YAl3B2N6 (space group P3m1), at 10 GPa by DFT (PBEsol) -> directional harmonic mean hole mass ⟨1/mh*⟩⁻¹ 0.733 m_e